Computed values

| formula | symmetry | theory | result |
|---|---|---|---|
| TiTaMo intermetallic | P3m1, #156 | r2SCAN | colour parameter L* 78; a* 3; b* value 1; C* (CIELAB color) 4 |
| NiO8P2Sr2 | P2_1/c, #14 | r2SCAN+U | C46 8.0 GPa |
| MoFe3Pt12 intermetallic | P4/mmm, #123 | r2SCAN | density of states at the Fermi energy including spin-orbit interaction 0.65 per eV per atom |
| BaAg2SnSe4 (barium silver tin selenide) | Ama2, #40 | r2SCAN+rVV10 | number of 4d electrons per silver atom in filled states 9.8; centroid of the occupied Ag 4d PDOS (E_VBM = 0) -3.55 eV; number of 5p electrons per barium atom in filled states 6.0; centroid of the occupied Ba 5p PDOS (E_VBM = 0) -12.97 eV; number of 5s electrons per tin atom in filled states 1.3; centroid of the occupied Sn 5s PDOS (E_VBM = 0) -8.28 eV |
| FeCo4 | R-3m | r2SCAN | interband ε_2 averaged over 800–2500 nm 23 |
| BaSrPtAg | Amm2 | r2SCAN | colour parameter L* 69; a* 2; b* value -4; C* (CIELAB color) 5 |
| Hf2CoZn intermetallic | P4/mmm, #123 | r2SCAN | distance between the nearest hafnium and cobalt atoms 2.80 Å; distance between the nearest hafnium and zinc atoms 2.80 Å |
| C10H24N2NiO6 | C2, #5 | r2SCAN+rVV10 | magnetization 0.064 T |
| Mg2S4Si | I-42m, #121 | r2SCAN | B/G 2.43; longitudinal wave speed c_L 5.41 km/s; S-wave velocity V_S 2.79 km/s; average acoustic velocity 3.12 km/s; T_D 325 K; minimum lattice thermal conductivity κ_min 0.75 W/m·K |
| Cs2Tl3OsO6 (cesium thallium osmium oxide) | C2/m, #12 | r2SCAN | Drude plasma energy ħΩ_p 0.98 eV; RMS Fermi velocity 1.82 ×10⁵ m/s; figure of merit ρ_0λ 103 ×10⁻¹⁶ Ω m²; min. plasma freq. 0.49 eV; max. plasma freq. 1.53 eV; ρλ along the most favorable axis 46.9 ×10⁻¹⁶ Ω m² |
| Ta2Nb5 | I4/mmm | r2SCAN | Nb–Nb nearest-neighbor distance 2.85 Å; distance between the nearest tantalum and niobium atoms 2.86 Å |
| HfPd2Zn3 | P6/mmm | r2SCAN | ħω_p (intraband, unscreened) 5.23 eV; lowest of the three principal unscreened plasma energies 4.57 eV; lowest plasmon energy 12.27 eV; −ε_1/ε_2 at 633 nm 0.38; solar absorptance at zero transmittance 37 %; luminous transmittance of a 10 nm thick film 32 % |
| K2PbHgI4 (potassium lead mercury iodide) | C2/m, #12 | r2SCAN+rVV10 | electron effective mass along b 0.26 mₑ; electron effective mass at 12° from [10−1] 2.5 mₑ; electron effective mass at 12° from [101] 6.0 mₑ |
| SrMgAu5 intermetallic | I-4m2, #119 | r2SCAN | g(E_F) 0.33 per eV per atom |
| Fe6CoIr intermetallic | P4/mmm, #123 | r2SCAN | colour parameter L* 80; a* -1; b* value 5; C* (CIELAB color) 6 |
| InNpBr4 (indium neptunium bromide) | C2/c, #15 | r2SCAN+U | average volume of indium atoms by Bader partitioning 32.7 Å^3; average volume of neptunium atoms by Bader partitioning 22.9 Å^3; average volume of bromine atoms by Bader partitioning 40.5 Å^3 |